Computed values

Calculations on the (0 0 1) face of Mg2GaAl2 intermetallic (P2/m) (20.7 Å film) with DFT (LDA) yield a work function Φ of 4.13 eV.
Calculations on the (11-20) surface of Ti2TaNbC3 (R3m) (7.7 Å film) with r²SCAN+SOC (remark: doubtful: it includes the strain energy of another functional's geometry) yield a γ_surf of 3.31 J m⁻².